We ran harmonic transition-state theory on RPBE//rev-vdW-DF2 on the reaction Rh(MeCp)(chd)* → Rh(cyclo[C(CH2)CHCHCHCH])(chd)* + H* on Rh(111) (chd: 1,3-cyclohexadiene) and found that its log10 of the backward rate constant in s⁻¹ (300 °C, per site at unit coverages) is 0.9 and its log10 of the reaction probability per collision from the gas (300 °C) is -12.7.
We ran harmonic transition-state theory on rev-vdW-DF2 on the reaction Ti(CH3)Cl3* + SiH3* → Ti(CH3)Cl2* + SiH3Cl* on Si-terminated C54-TiSi2(111) (remark: this method missed its lab check on barriers; a pose that displaces a surface atom is lower; a pose with a barely broken bond is lower) and found that its log10 of the backward rate constant in s⁻¹ (300 °C, per site at unit coverages) is 7.5.
When Co(tmeda)Cl2* + Al(CH3)2Cl* → Co(tmeda)Cl* + Al(CH3)2Cl2* on the Al/Co-terminated CoAl(110) surface (tmeda: tetramethylethylenediamine) is calculated with harmonic transition-state theory on rev-vdW-DF2 (remark: this method missed its lab check on barriers; a bond is so stretched that an adsorbate may be little more than its pieces; a pose with a barely broken bond is lower; close to its periodic image, so may depend on the cell's size; only an estimate, as no saddle converged; further bonds break past the saddle), the log10 of the backward rate constant in s⁻¹ (300 °C, per site at unit coverages) is -2.5.
We ran harmonic transition-state theory on r2SCAN+rVV10//rev-vdW-DF2 on the reaction NH3* + F* → NH2* + HF* on Mo/N-terminated β-Mo2N(001) (remark: the same calculation in rev-vdW-DF2 missed its lab check on barriers) and found that its log10 of the backward rate constant in s⁻¹ (300 °C, per site at unit coverages) is 11.9.